Simulation summary

## NaPd$_2$GaSe$_4$ (P4/nmm)
HSE06 results
net moment: 0.00 μB per atom

## dibismuth triselenide (P$\bar{3}$1c)
vdW-DF3-opt2 results
net moment: 0.00 μB per atom

## K2Ra2BaO4 (C2/m)
r²SCAN results
net moment: 0.00 μB per atom

## Ta$_3$Se$_2$ (I4/mmm)
r²SCAN+D4 results
net moment: 0.00 μB per atom

## CsY$_{18}$Au$_{38}$ (Fmm2)
r²SCAN results
net moment: 0.00 μB per atom

## SrGe7N10 (Pc)
PBEsol results
net moment: 0.00 μB per atom

## Mg$_7$Ga$_8$GeSe$_{12}$S$_8$ (P3m1)
HSE06+D3 results
net moment: 0.00 μB per atom

## RaAc$_9$Sb$_6$Te$_3$Se (P4/mmm)
r²SCAN+rVV10 results
net moment: 0.00 μB per atom

## bismuth diselenide (C2/m)
r²SCAN+rVV10 results
net moment: 0.00 μB per atom

## Ca$_6$Ag$_2$SnTe$_3$ (C2/m)
r²SCAN+rVV10 results
net moment: 0.00 μB per atom

## CeHfSi$_2$O$_8$ (I$\bar{4}$m2)
r²SCAN results
net moment: 0.00 μB per atom

## tetragonal Ni$_{12}$P$_5$
r²SCAN results
net moment: 0.00 μB per atom

## ZnAl$_3$SnP$_5$ (P1)
r²SCAN results
net moment: 0.00 μB per atom

## CuNi14CoTh16N32 (Cm)
r²SCAN results
remark: the magnetic order is undecided
net moment: 0.04 μB per atom

## Pd$_3$PtB$_2$ (Pm)
r²SCAN results
net moment: 0.00 μB per atom

## scandium pyrosilicate (P4$_1$2$_1$2)
r²SCAN results
net moment: 0.00 μB per atom